DFT results

compound, space group, case, theory, calculated smallest valence-to-conduction band gap at the same k-point [eV]
C₂H₆Hg, "P2₁/c, monoclinic", under 1.5 GPa pressure, HLE17, 4.942